Computed values

The etch step (*O)2SiF2 + FNO(g) → (*O)SiF3 + *ONO (FNO breaking the Si-O back bond) on low-quartz SiO2 (0001) surface covered with geminal silanols at 9.7 OH groups per nm² (1.44 nm² surface cell) was studied in r²SCAN+rVV10, where its zero-point correction to the activation barrier (from the adsorbed state) equals 0.01 eV, its zero-point correction to the transition-state energy (relative to the separated reactants) equals 0.04 eV, its zero-point correction to the adsorption energy before reaction equals 0.03 eV and its zero-point correction to the reaction energy (from the separated reactants to the product) equals 0.05 eV.
The reaction Si3H8(g) → Si2H5* + SiH3* (dissociative adsorption) at two neighbouring atoms of a step's edge (bare Si and bare Si) on otherwise H-covered Si(001)-2×1 with unrebonded SB steps (4.73 nm² cell) was studied in r²SCAN+rVV10, where its zero-point correction to the activation barrier (from the adsorbed state) equals -0.03 eV, its zero-point correction to the transition-state energy (relative to the separated reactants) equals 0.00 eV, its zero-point correction to the adsorption energy before reaction equals 0.03 eV and its zero-point correction to the reaction energy (from the separated reactants to the product) equals 0.07 eV.